DFT results

formula	symmetry	theory	mean longitudinal optical phonon energy [meV]
orthorhombic SiSe2	Ibam	r2SCAN+rVV10 and r2SCAN	53
TaIrGe	F-43m	DFT (r2SCAN)	30